Simulation summary

Q: What does r2SCAN meta-GGA give for a neutral vacancy on the Sr sublattice (5-fold site) in triclinic OsSr<sub>3</sub>O<sub>6</sub> (space group P-1) (30-atom supercell, referenced to the pure elements) (remark: doubtful: the cell, or its vacuum, may be too small for this result)?
A: The E<sub>form</sub> is 4.96 eV.

Q: What does BLYP give for a neutral vacancy on the Cs sublattice in orthorhombic AgCsF<sub>3</sub> (space group Cmmm) (30-atom supercell, referenced to the pure elements)?
A: The E<sub>form</sub> is 5.73 eV.

Task: estimate the DFT (PBEsol) result for a neutral vacancy on the Li sublattice (6-fold site) in monoclinic MnLi<sub>2</sub>TeO<sub>6</sub> (space group C2) (30-atom supercell, referenced to the pure elements).
Answer: E<sub>form</sub> 3.68 eV

Task: estimate the DFT (PBEsol) result for a neutral Si-on-C antisite defect (next to 3 Si and 1 Sn) in trigonal SnSi<sub>4</sub>C<sub>3</sub>Ge<sub>2</sub> (space group P3m1) (30-atom supercell, referenced to the pure elements).
Answer: E<sub>form</sub> -1.04 eV

Task: estimate the DFT (PBEsol) result for a neutral vacancy on the Si sublattice (site 2 of 2) in trigonal MoTiSi<sub>2</sub>C<sub>4</sub> (space group P3m1) (32-atom supercell, referenced to the pure elements).
Answer: E<sub>form</sub> 4.37 eV

Q: What does HSE06 hybrid DFT give for a neutral vacancy on the Au sublattice (next to 5 Au and 5 Mn) in tetragonal AlAu<sub>3</sub>Mn<sub>2</sub> (space group P4mm) (24-atom supercell, referenced to the pure elements) (remark: doubtful: it includes the strain energy of another functional's geometry)?
A: The E<sub>form</sub> is 1.22 eV.

Task: estimate the PET-OMat-S (machine-learned potential) result for a neutral H interstitial in RbBeCl3 (space group C2/m) (30-atom cell, from the pure elements).
Answer: E<sub>form</sub> 2.43 eV

Task: estimate the r²SCAN+SOC result for a neutral Pd-on-Ga antisite in ScPd2AgGa2 (space group P-3m1) (36-atom cell, from the pure elements).
Answer: E<sub>form</sub> 0.22 eV

Task: estimate the r²SCAN+D3(BJ) result for a neutral vacancy on the Ti sublattice (site 2 of 3) in tetragonal AlCu<sub>2</sub>Ti (space group P4mm) (48-atom supercell, referenced to the pure elements) (remark: doubtful).
Answer: E<sub>form</sub> 3.67 eV

Task: estimate the r2SCAN meta-GGA result for a neutral Al-on-Co antisite in CoNi2CuAl4 (space group P4mm) (32-atom cell, from the pure elements) (remark: doubtful).
Answer: E<sub>form</sub> 1.84 eV

Task: estimate the r2SCAN meta-GGA result for a neutral Au interstitial in Sc5Rh2Au (space group Fmmm) (32-atom cell, from the pure elements).
Answer: E<sub>form</sub> 0.50 eV

Q: What does BEEF-vdW give for a neutral Ga vacancy (5-fold site) in YCu2Ga2 (space group P4/nmm) (30-atom cell, from the pure elements) (remark: doubtful: it includes the strain energy of another functional's geometry)?
A: The E<sub>form</sub> is 1.35 eV.

Task: estimate the TM result for the neutral La self-interstitial in tetragonal La<sub>8</sub>SiSb<sub>5</sub> (space group I-4) (28-atom supercell, referenced to the pure elements) (remark: doubtful: it includes the strain energy of another functional's geometry).
Answer: E<sub>form</sub> 1.69 eV

Q: What does r²SCAN+D4 give for a neutral vacancy on the P sublattice in cubic Ag<sub>3</sub>PSe<sub>4</sub> (space group P-43n) (32-atom supercell, referenced to the pure elements) (remark: doubtful: the cell's symmetry or starting geometry may have kept it from a lower structure)?
A: The E<sub>form</sub> is 3.02 eV.

Q: What does PBEsol+D3(BJ) give for a neutral P-on-As antisite defect in hexagonal Ca<sub>3</sub>Sr<sub>3</sub>As<sub>4</sub>P<sub>2</sub> (space group P-62m) (36-atom supercell, referenced to the pure elements) (remark: doubtful: it includes the strain energy of another functional's geometry)?
A: The E<sub>form</sub> is 0.08 eV.

Task: estimate the DFT (PBEsol) result for a neutral V-on-Ge antisite in V6AlGe (space group Pm-3) (32-atom cell, from the pure elements).
Answer: E<sub>form</sub> 1.14 eV

Q: What does BLYP give for a neutral Zn vacancy (site 3 of 3) in La2CuZn4Al3 (space group P-4m2) (30-atom cell, from the pure elements) (remark: doubtful: it includes the strain energy of another functional's geometry)?
A: The E<sub>form</sub> is 1.18 eV.

Q: What does optB86b-vdW give for a neutral vacancy on the Ag sublattice (8-fold site) in tetragonal Ag<sub>4</sub>Sr (space group I4/mmm) (in the silver-rich limit, using a cell of 25 atoms) (remark: doubtful: it includes the strain energy of another functional's geometry)?
A: The E<sub>form</sub> is 0.33 eV.

Task: estimate the r²SCAN+D3(BJ) result for a neutral vacancy on the Al sublattice (site 1 of 5) in tetragonal Al<sub>12</sub>Ga<sub>3</sub>Zn (space group P4/mmm) (32-atom supercell, referenced to the pure elements) (remark: doubtful: it includes the strain energy of another functional's geometry).
Answer: E<sub>form</sub> 0.48 eV

Task: estimate the r²SCAN+SOC result for a neutral vacancy on the N sublattice (site 3 of 5) in monoclinic Ga<sub>6</sub>N<sub>5</sub>As (space group Cm) (24-atom supercell, referenced to the pure elements) (remark: doubtful: it includes the strain energy of another functional's geometry).
Answer: E<sub>form</sub> 3.21 eV

Task: estimate the DFT-LDA result for a neutral Sn-on-Cd antisite defect (site 2 of 2) in tetragonal SnCd<sub>3</sub>Se<sub>4</sub> (space group P4/mmm) (32-atom supercell, referenced to the pure elements) (remark: doubtful: it includes the strain energy of another functional's geometry).
Answer: E<sub>form</sub> -0.06 eV

Task: estimate the MACE-MPA-0 (machine-learned potential) result for a neutral Co-on-Sn antisite defect in monoclinic BiSnCoLa<sub>4</sub> (space group P2<sub>1</sub>/m) (28-atom supercell, referenced to the pure elements).
Answer: E<sub>form</sub> 3.07 eV

Q: What does MACE-MPA-0 (machine-learned potential) give for a neutral Sc-on-Rh antisite defect (14-fold site) in tetragonal Rh<sub>5</sub>VSc<sub>2</sub>B<sub>2</sub> (space group P4/mbm) (40-atom supercell, referenced to the pure elements)?
A: The E<sub>form</sub> is 1.51 eV.

Q: What does r2SCAN meta-GGA give for a neutral vacancy on the Ru sublattice in rhombohedral RuLa<sub>2</sub>Si (space group R3m) (28-atom supercell, referenced to the pure elements)?
A: The E<sub>form</sub> is 1.74 eV.

Q: What does optB88-vdW give for a neutral In-on-Zn antisite defect (site 2 of 2) in tetragonal InZn<sub>2</sub>Rh<sub>4</sub>Mg (space group P4/mmm) (32-atom supercell, referenced to the pure elements) (remark: doubtful: it includes the strain energy of another functional's geometry)?
A: The E<sub>form</sub> is 0.07 eV.

Task: estimate the DFT-LDA result for a neutral Ar interstitial in InAlP2 (space group P-4m2) (32-atom cell, from the pure elements) (remark: doubtful: it includes the strain energy of another functional's geometry).
Answer: E<sub>form</sub> 3.97 eV

Q: What does r2SCAN meta-GGA give for a neutral Al vacancy (site 2 of 5) in Ru2Co2PtAl5 (space group P4mm) (40-atom cell, from the pure elements)?
A: The E<sub>form</sub> is 4.34 eV.

Q: What does r²SCAN+D3(BJ)-ATM give for a neutral O vacancy (site 5 of 5) in Sc2HfSiO7 (space group Cm) (44-atom cell, from the pure elements)?
A: The E<sub>form</sub> is 6.82 eV.

Q: What does DFT (PBEsol) give for a neutral Au-on-Sc antisite in ScRhAu2 (space group P4/mmm) (32-atom cell, from the pure elements)?
A: The E<sub>form</sub> is 3.18 eV.

Task: estimate the SevenNet-l3i5 (machine-learned potential) result for a neutral Co-on-P antisite defect in orthorhombic CoPTe (space group Pmn2<sub>1</sub>) (24-atom supercell, referenced to the pure elements).
Answer: E<sub>form</sub> 2.34 eV

Q: What does MACE-MPA-0 (machine-learned potential) give for a neutral Li vacancy in LiBaSb (space group P63/mmc) (24-atom cell, from the pure elements)?
A: The E<sub>form</sub> is 1.05 eV.

Q: What does r²SCAN+rVV10 give for a neutral Ni-on-Al antisite in Ti2Ru2NiAl (space group P3m1) (36-atom cell, from the pure elements)?
A: The E<sub>form</sub> is 1.35 eV.